DFT results

According to HSE06, an oxygen vacancy in Zr₃SiO₈ (space group I-42m, no. 121) (Wyck. 8i, x/a = 0.2, y/b = 0.2, z/c = 0.42) has a (2+/0) level relative to the valence band maximum of 4.06 eV, a (2+/0) level's depth below the conduction band minimum of 1.59 eV, an acceptor ionization energy (0/-) of 5.13 eV and a (0/-) level's depth below the conduction band minimum of 0.52 eV.
According to r²SCAN+rVV10 with HSE06 band edges, a chlorine substitutional on fluorine in AgC₆F₅ (space group Cmcm, no. 63) (8g (0.24, 0.4, 0.25)) (remark: further charges may be stable) has a (0/2-) level relative to the valence band maximum of 3.91 eV and a (0/2-) level's depth below the conduction band minimum of 0.08 eV.
At the HSE06 level, Nb on Hf's site in HfO2 (space group P42/nmc) shows a (+/0) level relative to the valence band maximum of 3.84 eV, a donor ionization energy (+/0) of 2.53 eV, an acceptor ionization energy (0/-) of 4.34 eV and a (0/-) level's depth below the conduction band minimum of 2.03 eV.
At the r²SCAN with HSE06 band edges level, Y on Ga's site in Y4Ga2O9 (space group P21/c) (site 4e at 0.09 0.67 0.39) shows a (+/0) level relative to the valence band maximum of 1.22 eV, a donor ionization energy (+/0) of 4.12 eV, a (0/2-) level relative to the valence band maximum of 4.44 eV and a (0/2-) level's depth below the conduction band minimum of 0.90 eV.